PBE0-D3(BJ) on r2SCAN+rVV10 geometries run on organosilicate glass (SiCOH) with CH2 as a quarter of its bridges (modelled as Si32C16O48H32), one Ar atom, at one cell's lowest site, centred 3.32 Å from the nearest atom of the undisturbed glass, closest contact Ar to H 3.33 Å (remark: not checked against measurements; the glass is a bond-switching model) finished: solution energy (from the free gas, negative if bound) = -0.23 eV
B2GP-PLYP-D3(BJ)//ωB97X-D3(BJ) run on the gas-phase dissociation SiF2I2 → SiF2I + I (remark: not checked against measurements) finished: bond dissociation energy at 0 K = 3.15 eV